Li2Fe3SbO8 (space group P63mc) by r2SCAN+U → average volume per atom 10.5 Å^3/atom
BeMgSi2P4 (space group I-4) by G0W0@r2SCAN → calculated Eg^dir (G0W0+SOC) 2.24 eV, calculated direct QP gap minus fundamental QP gap (G_0W_0, SOC included) 0.00 eV
clinopyroxene calcium magnesium metasilicate(110) by DFT-r2SCAN → ionization energy 7.34 eV
(C5H9N4)(CH3O3S)·H2O (space group P-1) by r2SCAN+rVV10 → total magnetic moment per atom 0.00 μ_B/atom
gittinsite (ZrCaSi2O7) by r2SCAN+rVV10 → total magnetic moment per atom 0.00 μ_B/atom
Ta5Ge3(211) (space group I4/mcm) by DFT-r2SCAN → vacuum work function 4.33 eV
MnB2O4 (space group Pbcn), neutral oxygen vacancy (VO), O-rich by r2SCAN+U → defect formation energy 6.02 eV
Zn2SrO3 (space group Immm), interstitial sodium (Na_i) by the study of a defect (r2SCAN, against HSE06's band edges) → defect formation energy at mid-gap under the most favorable growth conditions 2.11 eV, interstitial formation energy at mid-gap (elemental reference) 1.45 eV